DFT results

## polar o-phase (Pca21) Hf0.5Zr0.5O2 (111) film with 5 layers of metal ions and vacuum on both sides, polar c axis, alternating Hf and Zr planes, 1×2 supercell, 3 OH⁻ adsorbed on the positive surface and 3 H⁺ on the negative surface per 91 Å² cell
r2SCAN+rVV10 results
remark: not checked against measurements; sensitive to the arrangement of H; the k-mesh can miss a band edge
E_ea relative to the bulk conduction-band edge (positively polarised face): 2.05 eV
electron affinity χ of the negatively poled surface, referenced to the bulk conduction band minimum: 1.26 eV

## polar o-phase (Pca21) HfO2 (111) film with 5 layers of metal ions and vacuum on both sides, polarization along c, HCl adsorbed on both sides, 3 per side per 45 Å² surface cell
r2SCAN+rVV10 results
remark: not checked against measurements; sensitive to the arrangement of H; the k-mesh can miss a band edge
E_ea relative to the bulk conduction-band edge (positively polarised face): 2.54 eV
electron affinity χ of the negatively poled surface, referenced to the bulk conduction band minimum: 4.23 eV

## slab model of the tetragonal ZrO2 (110) surface (P42/nmc, free-standing, 8 cation layers), indexed to lattice parameters 3.6, 3.6 and 5.2 Å, clean slab with relaxed in-plane lattice vectors, areas of the bulk-truncated slab
r2SCAN+rVV10 results
remark: not checked against measurements; the k-mesh can miss a band edge
electron affinity E_vac − E_C (bulk E_C, avg. of both faces): 3.60 eV